Calculations on the (100) surface plane of CoBaSi2 in Pmmn, No. 59 (film thickness 3.9 Å) with HSE06 (remark: doubtful: it includes the strain energy of another functional's geometry) yield a surface energy of 1.05 J m⁻². Calculations on a neutral Te monovacancy (site 2 of 2) in ordered HgSe0.25Te0.75 in Pmn2_1, No. 31 (simulation box of 32 atoms) with HISS yield a computed width of the largest electronic gap close to E_F of 0.852 eV and a computed highest occupied to lowest unoccupied eigenvalue gap of 0.852 eV. With PBEsol, we obtain for the (100) surface plane of Ru4VGe3 in I4/mmm, No. 139 (film thickness 8.4 Å) a magnetic moment of 0.00 μB/atom. Calculations on Ir5Ti6 in Cmmm, No. 65 with PET-OMat-S (machine-learned potential) yield a mean atomic volume of 16.0 A^3/atom.